DFT results

According to DFT (r2SCAN), BeGeB2N4(110) surface in I-4, #82 (remark: may be polar) has a surface energy of 2.60 J/m².
According to DFT (r2SCAN), perovskite GdNiO3(010) surface in Pnma, #62 has a surface energy of 1.47 J/m².
At the DFT (r2SCAN) level, Pt6ZnAl(001) surface in P4/mmm, #123 shows a surface energy of 1.88 J/m².
At the DFT (r2SCAN) level, BeGeSi29N40(100) surface in Pm, #6 shows a surface energy of 2.56 J/m².
According to DFT (r2SCAN), the (102) surface of ThRu2P2 in Pnma has a surface energy of 1.80 J/m².
According to DFT (r2SCAN), YNiZn11(11-1) surface in C2/m, #12 (no spin) has a surface energy of 1.21 J/m².
According to DFT (r2SCAN), Ca3V2O8(310) surface in C2/m, #12 has a surface energy of 0.72 J/m².
According to r²SCAN+rVV10, the (10-14) surface of KLaS2 in R-3m has a surface energy of 0.50 J/m².
According to DFT (r2SCAN), Heusler Co2MnSb(311) surface in Fm-3m, #225 has a surface energy of 1.86 J/m².
According to r²SCAN+U, CuAl2O4(110) surface in I41/amd, #141 has a surface energy of 1.52 J/m².
At the DFT (r2SCAN) level, Rb2HgH4(10-1) surface in P21/m, #11 shows a surface energy of 0.11 J/m².
According to DFT (r2SCAN), the (101) surface of BaRh2P4 in Fddd has a surface energy of 0.65 J/m².
At the r²SCAN+rVV10 level, the (001) surface of PdF4 in Fdd2 (remark: may be polar) shows a surface energy of 0.70 J/m².
According to DFT (r2SCAN), Nb3GaSi5(10-12) surface in P3121, #152 has a surface energy of 2.26 J/m².
At the DFT (r2SCAN) level, Ti2ZnO(10-12) surface in P63/mmc, #194 shows a surface energy of 1.66 J/m².
According to r²SCAN+U+rVV10, CuMoO4-III(111) surface has a surface energy of 0.63 J/m².
According to DFT (PBEsol), K2Pt8Ge(151) surface in Amm2, #38 has a surface energy of 1.18 J/m².
At the DFT (r2SCAN) level, Zr3Ni(101) surface in I-42m, #121 shows a surface energy of 1.75 J/m².
According to r²SCAN+rVV10, ScZr5Ru8Bi2(101) surface in P4/mmm, #123 has a surface energy of 1.94 J/m².
At the DFT (r2SCAN) level, ZnMoO4(111) surface in P2/c, #13 shows a surface energy of 0.59 J/m².
At the DFT (r2SCAN) level, the (10-11) surface of Nb3IrAl2 in P6/mmm shows a surface energy of 2.33 J/m².
At the DFT (r2SCAN) level, the (010) surface of In8Ge7O24(CO4) in P1 shows a surface energy of 0.94 J/m².
According to DFT (r2SCAN), orthorhombic PtGe(001) surface has a surface energy of 1.10 J/m².
At the DFT (r2SCAN) level, TlBiS2(0001) surface in P63/mmc, #194 (remark: may be polar) shows a surface energy of 0.68 J/m².